When interstitial nitrogen (N_i) in α-quartz silicon(IV) oxide (space group No. 154) (total spin moment of 1 μB in the 0 charge state and 0 μB in the -1 charge state) is calculated with HISS (remark: such values missed their lab check), the relaxation energy in charge state 0, from the equilibrium geometry of charge state -1 is 2.67 eV, the SHR in charge state 0, from the geometry of charge state -1 is 100, the effective vibrational quantum ħΩ at charge 0 along the generalized coordinate Q between charge states 0 and -1 is 23 meV, the relaxation energy in charge state -1, from the equilibrium geometry of charge state 0 is 2.09 eV, the SHR in charge state -1, from the geometry of charge state 0 is 56 and the effective vibrational quantum ħΩ at charge -1 along the generalized coordinate Q between charge states 0 and -1 is 33 meV.